Simulation summary

ωB97X-D3(BJ) run on gaseous Al(NMe2)3⁺, doublet, cation of: tris(dimethylamido)aluminium finished: shortest centre–ligand Al–N bond distance = 1.743 Å, longest center-to-ligand Al–N distance = 1.936 Å, smallest angle between two Al–N bonds at the same Al atom = 112 degrees, largest ∠N–Al–N = 137 degrees
rev-vdW-DF2 run on H2 adsorbed on Ir(111) precovered with 1.2 (EtCp) per nm², 1.61 nm² cell finished: Bader charge on the adsorbate (net) = -0.01 e, ΔΦ_ads = 0.00 eV, wavenumber of the stiffest harmonic adsorbate mode = 4219 cm⁻¹
ωB97M-V/C-PCM//B3LYP-D4 run on solution-phase Si-Si bond oxidation of Si(SiH₃)₂(OH)-SiH₃ (Si cluster model, oxidizer: H₂SO₅, solvent: water), microsolvated by 3 additional waters, 1 M etchant with its components preassociated, oxidation via a stepwise route (remark: this method missed its lab check) finished: activation free energy at 25 °C (largest rise from the reactants or any earlier minimum) = 99.2 kJ/mol, log10 of the Eyring rate constant per bond (s⁻¹) at 25 °C and 1 M preassociated etchant = -4.6
PBEsol on r2SCAN+rVV10 geometries run on substrate-free HfO₂ film 6 cation layers thick, cut parallel to the (101) plane of the tetragonal P42/nmc crystal, bare slab with 2 Y replacing Hf in the second cation layer and 1 oxygen vacancy per 45 Å² in-plane cell, indices in the 3.6 × 3.6 × 5.2 Å basis (remark: the same calculation in r2SCAN+rVV10 missed its lab check; the doped film is only metastable; the doped film is only metastable with the dopants in the middle) finished: segregation energy ΔE_seg (zero for Y at the film centre, negative = more stable) = -0.469 eV per Y
ωB97M-V//PBE0-D3(BJ) run on gas-phase reaction LaI3 + H2O → LaI2(OH) + HI (remark: not checked against measurements) finished: reaction enthalpy at 298 K = 22.8 kJ/mol, Gibbs free energy of reaction at 298 K and 1 bar = 18 kJ/mol, Gibbs free energy of reaction at 500 K and 1 bar = 14 kJ/mol, Gibbs free energy of reaction at 700 K and 1 bar = 9 kJ/mol
r2SCAN ΔSCF run on amorphous mixed oxide of indium, gallium and zinc in the atomic proportions 1:1:4, O atom (of those within 4 Å) whose 1s level changes most at an O vacancy holding one H (charge -1; with two electrons trapped on metals) (remark: not checked against measurements; a learned potential made the glass; without the cell's charged background, about 0.2 eV higher per unit of positive charge; most sites may ionize in a larger cell; some sites include a lasting rearrangement of the glass; most sites are probably less stable than at charge +1) finished: mean O 1s core-level binding-energy shift over 12 sites (relative to the O mean in the defect-free film) = -0.48 eV, O 1s chemical shift with respect to the average O 1s binding energy in the defect-free film, lowest of 12 sites = -1.39 eV, O 1s core-level binding energy shift relative to the O average in the defect-free film (maximum over 12 sites) = 0.37 eV
optB88-vdW//r2SCAN+rVV10 run on β-Si3N4(0001) with 6.0 OH and 6.0 NH per nm², reaction N-H* + RuO4 → N-RuO3(OH)*, 1.50 nm² cell (remark: r2SCAN+rVV10 missed its lab check on barriers; a lower path may exist; the slab has a lower form) finished: transition-state energy relative to the adsorbed state = 2.19 eV, energy of the transition state with respect to the separated reactants = 1.72 eV
one-shot HSE06 on r2SCAN+rVV10 orbitals and geometries run on substrate-free HfO₂ film 3 cation layers thick, cut parallel to the (101) plane of the tetragonal P42/nmc crystal, Miller indices refer to a 3.6 × 3.6 × 5.2 Å cell, 4 O per 45 Å² cell on each surface replaced by 2 F each (remark: not checked against measurements; it may have no barrier to the lower form; only metastable; the k-mesh can miss a band edge) finished: average bulk-based EA of the two surfaces = 4.92 eV
r2SCAN ΔSCF on r2SCAN+rVV10 geometries run on low-cristobalite SiO₂ (101) facet terminated by single silanols at 4.9/nm², Sn atom (in C6H20HfN3O3Sn; bonded to O and 3 N) of the adsorbed product of the step Hf-O-H* + Sn(NMe2)4 → Hf-O-Sn(NMe2)3* + HNMe2 (earlier: HfCl4 binds at O-H and loses Cl as HCl, then H2O replaces the grafted group's Cl with OH, releasing HCl (three times)), surface coverage 0.61 nm⁻² (remark: not checked against measurements; the product may have lower forms) finished: core-level Sn 3d5/2 binding-energy shift (relative to Sn bonded to 4 N in gaseous Sn(NMe2)4) = 0.91 eV, initial-state part of the Sn 3d5/2 shift (relative to Sn bonded to 4 N in gaseous Sn(NMe2)4) = 1.41 eV, final-state (screening) part of the Sn 3d5/2 shift (relative to Sn bonded to 4 N in gaseous Sn(NMe2)4) = -0.50 eV
RPBE//rev-vdW-DF2 run on MoH2(cyclo[CCHCHCHCH])Cp adsorbed on Si-terminated Mo3Si(110) (remark: the same calculation in rev-vdW-DF2 missed its lab check) finished: formation energy w.r.t. Mo(s) + CH₄(g) + H₂(g) = 12.32 eV
harmonic transition-state theory on rev-vdW-DF2 run on Ti(C₂H₅)I₃(ads) → TiI₃(ads) + C₂H₅(ads) on γ-TiAl(110) with Al termination (remark: this method missed its lab check on barriers) finished: base-10 logarithm of the forward reaction rate constant in s⁻¹ at 200 °C = 8.6, base-10 logarithm of the forward reaction rate constant in s⁻¹ at 300 °C = 9.4, base-10 logarithm of the forward reaction rate constant in s⁻¹ at 400 °C = 10.0, log10 of the reverse rate coefficient in s⁻¹ per surface site at 300 °C, for unit coverages of the reacting species = 9.2
r2SCAN molecular dynamics run on p(2×2)-reconstructed clean Si(100) with buckled dimers, one impact of a neutral 50 eV Ar atom, incident along the normal, aimed at a point 0.1 Å from the middle of the widest gap between the top atoms, on a line that passes 2.00 Å from Si 1.4 Å below the top and 0.10 Å from Si 2.7 Å below the top, slab at 0 K, depths below the host's highest atom, negative above it (remark: one trajectory, not a mean) finished: change in potential energy ΔU at t = 26.6 fs = 24.20 eV, change in potential energy ΔU at t = 29.8 fs = 15.35 eV, change in potential energy ΔU at t = 177.4 fs = 14.43 eV, change in potential energy ΔU at t = 345.4 fs = 12.62 eV, change in potential energy ΔU at t = 495.4 fs = 11.12 eV, change in potential energy ΔU at t = 609.4 fs = 10.42 eV